Crystal	Case	Functional	Remark	Coverage-induced change in adsorption energy from the clean surface (positive if weaker) [eV]
O2 on O/Ir(211) at an O precoverage of 9.1 atoms/nm²	1.09 nm² cell	rev-vdW-DF2	this method missed its lab check on clean surfaces; the layer rearranges into a higher form than its reference, and a lower one may exist; it may split as it lands; the layer has a lower arrangement that the search missed; the search may have missed a lower arrangement of the layer	1.49
CH3CH2I adsorbed on Rh(111) precovered with 1.9 (MeCp) per nm²	1.57 nm² cell	RPBE//rev-vdW-DF2	the same calculation in rev-vdW-DF2 missed its lab check on clean surfaces; the clean surface's cell may differ in width	0.45
CH3 adsorbate on Ru(0001) with a preadsorbed Me-amd density of 3.1 nm⁻²	1.59 nm² cell, Me-amd: N,N'-dimethylacetamidinate	rev-vdW-DF2	this method missed its lab check on clean surfaces; the clean surface's cell may differ in width	0.59
MoBr4 on Al/Mo(110) at an Al precoverage of 14.3 atoms/nm²	1.12 nm² cell	RPBE//rev-vdW-DF2	the same calculation in rev-vdW-DF2 missed its lab check on clean surfaces; it may split as it lands; an adsorbed state may be short-lived; the clean surface was searched harder than the layer	2.03